Simulation summary

| compound | symmetry | case | theory | remark | result |
|---|---|---|---|---|---|
| single interstitial Tl atom in a-SiO$_{2}$ | - | E$_{F}$ at midgap | HSE06 on r²SCAN geometries | not checked against measurements; a learned potential made the glass | ground-state charge state 1 e |
| the reaction NBN* → BN* + N* on Mo(110) | - | - | rev-vdW-DF2 | - | N-B bond length in the transition state (breaking bond) 2.25 Å; imaginary frequency of the transition state (magnitude, rigid slab) 88 cm^-1; q$_{Bader}$(ads) at the TS -2.17 e; zero-point energy contribution to the forward activation barrier -0.06 eV |
| Cu(111) (clean surface) | - | reaction Hf(NMe2)4 → C8H23HfN4* + H* (by C-H scission; Hf(NMe2)4 = tetrakis(dimethylamido)hafnium) at a full inhibitor layer of pyridine (bound by pyridine → C5H4N* + ½ H2; 4.7 per nm²), in-plane cell area 1.48 nm², pressure of the gas 10 Pa | transition-state theory on optB88-vdW//r²SCAN+rVV10 | not checked against measurements; the inhibitors move aside, over an unknown barrier; with estimated vibrations | Arrhenius activation energy of the surface reaction starting from the adsorbed state at 250 °C 2.69 eV; log10(k/s⁻¹) from the adsorbed state at 250 °C -16.0; log10 of the reaction probability at 250 °C -28.3 |
| lone Ga atom on a substrate-free pristine 1T-TiS$_{2}$ single layer | - | transition state for permeation through the layer | r²SCAN+rVV10 | - | distance of the atom from the monolayer mid-plane 0.06 Å; Q$_{B}$(Ga) 0.99 e; distance of closest approach between Ga and S atoms 2.13 Å; distance of closest approach between Ga and Ti atoms 2.39 Å; sheet deformation energy 4.34 eV |
| AlN(10-10), with one OH on each top Al and one H on each top N | - | etch step *Al + *OH + HCl(g) → *Al-Cl + H2O(g) (HCl turning OH into H2O), 0.93 nm² cell | rev-vdW-DF2//r²SCAN+rVV10 | not checked against measurements; the surface is metastable, as it has a lower form | ΔE (separated reactants → separated products) -0.17 eV; reaction energy from separated reactants to adsorbed products -0.64 eV; desorption energy E$_{des}$ of the volatile product 0.47 eV |
| InAs(110) clean surface | - | reaction Zn (adatom) + In (top layer) → Zn (top layer) + In (adatom) (an adatom's exchange into the top layer), in-plane supercell area 1.57 nm² | transition-state theory on r²SCAN+rVV10 | not checked against measurements | lg(k/s⁻¹) at 400 °C 5.5; lg(k/s⁻¹) at 550 °C 6.8; lg(k/s⁻¹) at 700 °C 7.7 |
| elementary step NbCl$_{3}$* + * → NbCl$_{2}$* + Cl* on NbSi$_{2}$(10-12) with Si termination | - | - | harmonic transition-state theory on RPBE//rev-vdW-DF2 | the surface itself rearranges | log10 of the rate constant of the forward reaction in s⁻¹ at 200 °C 8.6; log10 of the rate constant of the forward reaction in s⁻¹ at 300 °C 9.3; log10 of the rate constant of the forward reaction in s⁻¹ at 400 °C 9.9; 300 °C reverse rate constant per site at unit coverages, log10(k/s⁻¹) 12.2 |
| 3C-silicon carbide | #216 | B$_\text{C}$ center, global-minimum configuration found for each charge state | r²SCAN | the spin is unsure; not checked against measurements | relaxation volume ΔV$_{rel}$ of the +1 charge state, Fermi energy at the valence band edge 4.8 Å^3; relaxation volume of the defect with charge +1, electron chemical potential at the CBM 4.3 Å^3; strain derivative of the defect formation energy, dE_f/dε, for biaxial tension in the (001) plane, q = +1, E$_{F}$ at the VBM -91 meV/%; strain derivative of the defect formation energy for uniaxial stress along [110] (tensile strain positive), charge state +1, E$_{F}$ at the VBM, minimum over defect orientations -75 meV/%; strain coefficient of the formation energy (tension positive) for uniaxial loading along [110] with free lateral relaxation, most positive over orientations, charge +1, Fermi level at E$_{V}$ -22 meV/% |
| N$_{2}$H$_{4}$ adsorbed on the β-Si$_{3}$N$_{4}$(0001) surface bearing 6.0 F and 6.0 NH groups per nm² | - | adsorbed without dissociation, 0.67/nm² | r²SCAN+rVV10 | - | distortion energy of the surface on adsorption 0.14 eV; ΔE$_{def}$ of the adsorbate 0.01 eV; E$_{int}$ between the deformed adsorbate and surface -0.72 eV; nonlocal vdW term of the adsorption energy -0.20 eV; ΔZPE of adsorption 0.08 eV; highest normal-mode wavenumber of the adsorbate in the harmonic approximation 3570 cm^-1 |
| adsorbed SiH$_{2}$CH$_{3}$ on Si-terminated Mo$_{3}$Si(110) | - | - | rev-vdW-DF2 | - | q$_{ads}$ (Bader) -0.24 e; adsorption-induced work function change at a coverage of one adsorbate per 1.35 nm² -0.45 eV; upper end of the adsorbate's harmonic vibrational spectrum 3043 cm^-1 |
| amorphous In-Ga oxide (In:Ga = 1:2) | - | O atom (bonded to 1 In and 2 Ga at 1.85 to 2.17 Å), defect-free, quenched sample 2 | LAK on r²SCAN geometries | such values missed their lab check; a learned potential made the glass | electric quadrupole coupling constant C_Q of the O-17 nucleus 4.81 MHz |
| Si(100)-(2×1):H with one H per dimer atom | - | reaction Si-H* + BuPO3H2 → Si-O2P(OH)Bu* + H2 (BuPO3H2 = butylphosphonic acid), in-plane cell area 1.18 nm² | HSE06-D3(BJ)//r²SCAN+rVV10 | r2SCAN+rVV10 missed its lab check on barriers | E$_{a}$ from the adsorbed state 0.91 eV; saddle-point energy relative to the isolated reactants 0.11 eV |